Crystal	Case	Method	Remark	Core-level Br 3d5/2 binding energy (from the vacuum level of the adsorbate-free surface, calibrated to one measured line) [eV]
bare α-Al2O3(0001)	Br atom (in Br3Si; bonded to Si, and to Al of the surface; one of 3 alike) of reacted SiBr4 (split into Br3Si (on Al and O) and Br (on Al)), coverage 0.73 per nm²	PBEsol ΔSCF on r2SCAN+rVV10 geometries	its lab check passed, but had no case like this; other products may be lower	75.18